Computed values

Mg4SnGeO8 (Cm) by HSE -> calculated band gap 4.72 eV
Bi2LaAlO6 (R3) by DD-RSH-CAM -> calculated band gap 4.61 eV
Ti4AlSiN2(11-20) surface (P-6m2), 7.4 Å film by HSE12s -> calculated band gap 0.00 eV
Ir3PtAl4(110) surface (P4/mmm), 6.2 Å film by HSE -> calculated band gap 0.00 eV
CsReF6 (R-3), (11-20) surface, 4.0 Å film by HISS -> calculated band gap 3.23 eV
Pd8Al (I4/mmm), (001) surface, 5.8 Å film by HSE -> calculated band gap 0.00 eV
PbO2 (Pnma), (100) surface, 4.1 Å film by r²SCAN -> calculated band gap 0.48 eV; vs measured: bulk PbO2 (β, P42/mnm): optical gap 1.7 eV
BaCuAs(110) surface (I41md), 9.4 Å film by HSE -> calculated band gap 1.06 eV
Ge2SnCl8 (C2/m) by HSE -> calculated band gap 2.73 eV
Au2HgSiSTeSe2 (Cm) by optPBE-vdW (remark: doubtful: it relaxed to a cell whose proportions differ from the given one's by over 8%) -> calculated band gap 0.18 eV
Tl2MnSiSe4(100) surface (I-42m), 4.0 Å film by HISS (remark: not the ground state) -> calculated band gap 1.22 eV
SrGe2I6 (C2/m), sheet, 2 layers by HSE -> calculated band gap 3.03 eV
IrPTe(001) surface (P213), 12.0 Å film by SG4 -> calculated band gap 0.34 eV
ScHf2N3(10-10) surface (P-3m1), 11.0 Å film by HSE -> calculated band gap 0.00 eV
ordered V2In0.5Ga0.5C(11-20) surface (P-6m2), 4.4 Å film by HSE -> calculated band gap 0.00 eV
VFeGa (I4mm), (110) surface, 18.1 Å film by HSE03 -> calculated band gap 0.00 eV
Rb2LiCoCl6 (P-3m1) by HSE -> calculated band gap 3.50 eV
Fe4Pt2Pd3(100) surface (C2/m), 16.0 Å film by HSE12s -> calculated band gap 0.00 eV
TiAl2 (P63/mmc), (10-10) surface, 13.2 Å film by HSEsol -> calculated band gap 0.00 eV
VW(110) surface (P4/nmm), 8.7 Å film by rev-vdW-DF2 -> calculated band gap 0.00 eV
Sr2SiF8(001) surface (C2/m), 8.7 Å film by HSE -> calculated band gap 7.27 eV
BaO3(010) surface (Aea2), 10.7 Å film by HSEsol+SOC -> calculated band gap 4.26 eV
SrPtZn (P-6m2) by r²SCAN+rVV10 -> calculated band gap 0.00 eV
IrCuZnGa, (100)-cut slab, about 10 Å thick, with Li for the outermost Cu by HSEsol -> calculated band gap 0.00 eV
Li2PbGeS3Se(010) surface (Cm), 13.8 Å film by HSE03 -> calculated band gap 2.60 eV
Cu3Ag3Sn2 (Pmm2) by GGA-PBEsol -> calculated band gap 0.00 eV
ZrNbNiP (P21/m) by r²SCAN -> calculated band gap 0.00 eV
MgVO3 (Cmcm) by DD-PBE0 -> calculated band gap 5.04 eV
Sc2ZrO (P63/mmc) by r²SCAN -> calculated band gap 0.00 eV
Cs3Ag2Cl3Br2 (I4/mmm), (100) surface, 7.7 Å film by BEEF-vdW -> calculated band gap 2.34 eV
BaFe2Si2 (I4/mmm), (100) surface, 8.1 Å film by r²SCAN -> calculated band gap 0.00 eV
Ta4FePt(101) surface (P4/mcc), 5.9 Å film by HSE -> calculated band gap 0.00 eV